DFT results

DFT (PBEsol) run on As₂CuPdSr₂ (11-20) (P-6m2, hexagonal), 4.2 Å slab finished: work function = 3.77 eV
DFT (PBEsol) run on Ga₂IrPdSr (1 0 0) (P4/nmm, tetragonal), 8.7 Å slab finished: work function = 3.80 eV
DFT (PBEsol) run on HfCu2Al (P63/mmc), (10-10) surface, 3.6 Å film finished: work function = 3.83 eV
v2-sregTM run on CoMn₃, film with its surfaces parallel to the (0001) planes, thickness of about 8 Å, with substitution of the outermost Co by Ru finished: work function = 5.13 eV